Calculated properties

PBEsol on r2SCAN geometries predicts that the recoil ejection of GeF from the surface of clean Ge(100)-p(2×2) buckled-dimer surface after addition of 1.6 HF per nm² (whole GeF group kicked along the outward surface normal, 3 Ge–Ge bonds to the surface, group's Ge atom 1.68 Å below the topmost atom, 1.28 nm² cell, 0 K) (remark: the same calculation in r2SCAN missed its lab check on differences between elements' cohesive energies) has a frozen-geometry removal energy E_rem of neutral GeF of 4.85 eV.

DD-RSH-CAM predicts that Ir on In's site in InAl3P4 (P-43m) (an ordered alloy) has a most positive thermodynamically stable charge state of 2 e.

DD-r2SCAN predicts that a Lu-on-Hf substitution next to a Sn-on-Hf substitution in monoclinic hafnium(IV) oxide (No. 14) (most favourable atomic arrangement for each defect charge) (remark: the supercell may bias an open shell's anisotropy; not checked against measurements) has a lowest principal value of the force dipole tensor at defect charge q = +1, Fermi level at the top of the valence band (positive when it dilates the crystal) of 1.9 eV, a P_2 (principal elastic dipole components ordered P_1 ≤ P_2 ≤ P_3, positive = expansive), q = +1, E_F = E_VBM of 14.0 eV and a largest elastic dipole eigenvalue at charge +1, Fermi energy at the valence-band maximum (positive if the lattice expands) of 16.2 eV.

LAK on r2SCAN geometries predicts that a Zn atom (bonded to 4 O; 3.07 Å from the defect) at an O vacancy holding one H (charge -1; as H on metal; the missing O was bonded to 2 In and 1 Ga; nearest metals In at 1.6 Å, Ga at 2.4 Å, In at 2.4 Å, Ga at 2.8 Å and Zn at 3.1 Å) in amorphous In-Ga-Zn-O (In:Ga:Zn = 2:3:1) (remark: such values missed their lab check; a learned potential made the glass; metals trap two of the electrons, and in HSE06 such forms are almost never as stable as charge +1) has a nuclear quadrupole coupling constant C_Q of ⁶⁷Zn of 32.0 MHz.

HSE06 on r2SCAN geometries predicts that a Ga atom (bonded to 4 O; 3.51 Å from the defect) at an O vacancy with two H 3.4 and 5.8 Å away (charge +2; as one H on metal and a hydroxyl; the missing O was bonded to 2 Ga and 1 Zn; the metals nearest to the vacant site are Ga at 1.7 Å, Ga at 2.0 Å, Zn at 2.2 Å, Ga at 3.3 Å and Zn at 3.4 Å) in amorphous Ga-Zn oxide (Ga:Zn = 2:1) (remark: such values missed their lab check; a learned potential made the glass; includes a lasting rearrangement of the glass) has a quadrupole interaction constant C_Q of the ⁷¹Ga nucleus of -22.9 MHz.

HSE06 gives an O vacancy near the interface of amorphous Y2O3 on amorphous SiO2 (4.3 Å into the amorphous SiO2 from interface 1, at a site bonded to 2 Si, Fermi level at the VBM of amorphous Y2O3, against O2 molecules) (remark: one site in one model; not converged with the cell's size; not checked against measurements) a ΔE_f, charge state +2 of 2.22 eV.

r2SCAN with HSE06 band edges predicts that a B-on-Al substitution in ordered Ga₀.₇₅Al₀.₂₅P (No. 215) (ordered structure, atoms exchanged with the bulk elements) (remark: not checked against measurements) has a ΔH_f (E_F = E_VBM + E_g/2) of 1.75 eV and an energetically most favorable charge state, Fermi level halfway between VBM and CBM of 0.00 e.

ωB97X-D3(BJ) predicts that the gas-phase reaction BCl(CH₃)₂ + HCl → BCl₂CH₃ + CH₄ has a B-Cl distance (new bond, first product) of 1.75 angstrom, a MBO(B–Cl) for the new bond in the first product of 1.30, a B Hirshfeld charge (first product) of 0.18 e, a newly formed H–C bond distance in product 2 of 1.10 angstrom and a BO_Mayer(H–C) of the new bond in product 2 of 1.00.

CCSD(T)//ωB97X-D3(BJ) predicts that gaseous MnCl(CO)3 (name: tricarbonylchloromanganese) (remark: not checked against measurements; a large triples correction) has a first adiabatic ionization energy of 7.26 eV.

r2SCAN on HSE06 geometries gives a Mg-on-Al substitution next to a Zr-on-Al substitution in wurtzite aluminium nitride (No. 186) (charge +1, spin 1/2, about Cs symmetry, nucleus: N with 3 Al at 1.91 Å and 1 Mg at 2.18 Å, with the most spin) a ¹⁴N nuclear quadrupole coupling constant of 4.18 MHz and an integrated spin magnetization in the atom's Voronoi volume of 0.541 electrons.

harmonic transition-state theory on optB88-vdW//rev-vdW-DF2 predicts that the dissociation of adsorbed CH₃CCHC(CH₂)O into adsorbed CH₂CCHC(CH₂)O and H on Ni/Si-terminated NiSi(010) (b < a < c setting) (remark: the same calculation in rev-vdW-DF2 missed its lab check on barriers) has a log₁₀ of the forward rate constant k_f (s⁻¹) at 200 °C of 3.5, a log₁₀ of the forward rate constant k_f (s⁻¹) at 300 °C of 5.1, a log₁₀ of the forward rate constant k_f (s⁻¹) at 400 °C of 6.2 and a log10 k_b (s⁻¹ per site, unit coverages) at 300 °C of 5.1.

r2SCAN + T-matrix and Boltzmann transport predicts that B on Zn's site in ZnTe (F-43m) (charge +1, no free-carrier scattering, 1e20 defects/cm³) (remark: this method missed its lab check on dopants that give free carriers; the defect's scattering is probably a little low) has an average rate of phonon scattering by defects at 0.5 THz of 0.057 ns⁻¹, an average rate of phonon scattering by defects at 1 THz of 1.9 ns⁻¹, an average rate of phonon scattering by defects at 1.5 THz of 22 ns⁻¹ and an average rate of phonon scattering by defects at 2 THz of 58 ns⁻¹.

r2SCAN gives an O atom (bonded to 2 In and 2 Zn; 3.83 Å from the defect) at interstitial H (charge -1; as a hydroxyl; nearest metals Zn at 2.7 Å, In at 2.7 Å, Zn at 2.8 Å, Zn at 3.1 Å and Zn at 3.1 Å) in non-crystalline In-Zn oxide of metal composition In:Zn = 1:2 (remark: such values missed their lab check; a learned potential made the glass; it may ionize in a larger cell; metals trap two of the electrons, and in HSE06 such forms are almost never as stable as charge +1; includes a lasting rearrangement of the glass) a NQCC C_Q for ¹⁷O of 2.88 MHz and a η_Q of 0.31.

PBE0-D3(BJ)/SMD//B3LYP-D4 with no outer waters predicts that the aqueous conversion of [Fe(C4H5NO4)(H2O)3]⁺ (distorted octahedral, sextet, ligand bound by 1 amine N and 2 carboxyl O) to [Fe(C4H6NO4)(OH)(H2O)2]⁺ (octahedral, sextet, ligand bound by 1 amine N and 2 carboxyl O, protonated at carboxyl O) (balanced by liquid water; ligand, in any protonation state: iminodiacetate) (remark: not checked against measurements) has a standard ΔG at 25 °C of 22.3 kJ/mol.

harmonic transition-state theory on r2SCAN+rVV10//rev-vdW-DF2 gives the SiCl₃–H bond-breaking step SiHCl₃* → SiCl₃* + H* on Si-terminated Mo₃Si(110) with 3.7 PF₃ nm⁻² preadsorbed (simulation cell of 1.35 nm² in the surface plane) (remark: the same calculation in rev-vdW-DF2 missed its lab check on clean surfaces' barriers; may be too fast, as any rise to the separated fragments isn't counted) a log₁₀ of the forward rate constant k_f (s⁻¹) at 200 °C of 7.2, a log₁₀ of the forward rate constant k_f (s⁻¹) at 300 °C of 8.0 and a log₁₀ of the forward rate constant k_f (s⁻¹) at 400 °C of 8.6.

r2SCAN on HSE06 geometries gives Ni on Zr's site in monoclinic ZrO2 (P21/c) (charge +1, spin 1/2, about C1 symmetry, nucleus: Zr with 7 O at 2.03 to 2.47 Å, 2.47 Å from the atom with the most spin) (remark: not checked against measurements; a lower, rearranged state exists) a quadrupolar coupling constant of ⁹¹Zr of -50.9 MHz.

HSE06 predicts that a Si dangling bond (backed by three C) with added NH2 near the interface of SiO2 on the polar faces of 4H-SiC (model 3) (interface 1 (SiO₂ on the silicon face, (0001), of 4H-SiC), 0.7 Å into the 4H-SiC) (remark: one site in one model; the site was built around H, so may be tight; a lower structure may be missing; its depth differs with its charge; not checked against measurements) has a NH₂-radical binding energy (bound if >0), q = 0 before and after binding of 4.42 eV, a binding energy (positive if bound) relative to a free NH2 radical (Fermi level at the VBM of 4H-SiC) of 2.88 eV, a binding energy (positive if bound) relative to a free NH2 radical (Fermi level at mid-gap of 4H-SiC) of 4.42 eV and a binding energy (positive if bound) relative to a free NH2 radical (Fermi level at the CBM of 4H-SiC) of 4.12 eV.

r2SCAN+rVV10 gives a single Hf adatom on Ag(111) (remark: this method missed its lab check on metal adatoms; functionals disagree on its spin) an energy change on adsorbing an isolated atom on the surface (negative if bound) of -3.046 eV.

rev-vdW-DF2 gives SiH₃SiHSiH₃ adsorbed on the Si-terminated CoSi₂(111) surface pre-covered by 9.0 Cl nm⁻² (simulation cell of 1.12 nm² in the surface plane) (remark: the layer rearranges into a higher form than its reference, and a lower one may exist; may include a further rebuilding of the surface) a nearest-neighbour Si_ads–Co_surf distance of 2.45 angstrom, a r_max(Si–H), adsorbate-internal bonds of 1.51 angstrom and a max. Si-Si bond length (adsorbate) of 2.40 angstrom.

r2SCAN predicts that a suspended (101̄0)-oriented film, 0.51 nm in thickness, of titanium (No. 194) (conduction along [0001] at 300 K, 4 layers of atoms, each face ending in Ti and cut 0.85 Å above the layer beneath) (remark: not checked against measurements; a lower magnetic state may have been missed; magnetic here, unlike the bulk, perhaps spuriously; functionals differ widely on its moments) has a width-normalized ballistic conductance at ΔE_F = -0.2 eV of 5.76 G₀/nm, a width-normalized ballistic conductance at ΔE_F = -0.1 eV of 6.81 G₀/nm, a width-normalized ballistic conductance at ΔE_F = +0.1 eV of 5.62 G₀/nm and a width-normalized ballistic conductance at ΔE_F = +0.2 eV of 5.49 G₀/nm.

HSE06 predicts that Cu on Al's site in InAlP2 (P-4m2) (with the pure elements as reservoirs) (remark: not checked against measurements) has a ΔH_f (E_F = E_VBM + E_g/2) of 2.38 eV, an energetically most favorable charge state, Fermi level halfway between VBM and CBM of -2 e, a defect formation energy at the valence band maximum (q = -1) of 3.60 eV and a defect formation energy at the valence band maximum (q = -2) of 4.64 eV.

RPBE//r2SCAN+rVV10 predicts that the reaction Zr* + 4 F* + 3 SiH4(g) → Zr vacancy + ZrH3F(g) + 3 SiH3F(g) at a top Zr atom (originally bonded to 6 F; already out on the surface, 6.4 Å from its lattice site) on m-ZrO₂(1̄11) fluorinated to 18.0 F per nm² (for a reconstructed variant of the surface, lateral cell area 1.33 nm²) (remark: r2SCAN+rVV10 missed its lab check on which materials etch; the surface has many rebuilt forms, and lower ones may exist; the surface is metastable, as it has a lower form) has an overall ΔE per removed atom of 4.66 eV.

r2SCAN+rVV10 predicts that a free-standing (001) film of 6 cation layers cut from antipolar orthorhombic (Pbca) HfO2 (indexed on a 10.0 × 5.2 × 5.0 Å cell, bare, doped with 1 Si for Hf per 52 Å² cell, dopants in the middle layers) (remark: not checked against measurements; the k-mesh can miss a band edge) has an ionization energy of the surface with the higher vacuum level of 7.17 eV, an ionisation energy on the lower-vacuum-level side of 7.09 eV, a χ (face with higher E_vac) of 3.13 eV, an electron affinity of the surface with the lower vacuum level of 3.05 eV and a computed band gap (counting any surface states) of 4.04 eV.

r2SCAN+rVV10 predicts that one Ne atom in amorphous GeSe2 (at one cell's lowest site, centred 3.45 Å from the nearest atom of the undisturbed glass, closest contact Ne to Se 3.50 Å, at rest) (remark: a learned potential made the glass) has a Bader topological charge of Ne of -0.03 e, a displacement of the most displaced atom of the amorphous host of 0.06 angstrom and a strain energy stored in the glass of 0.00 eV.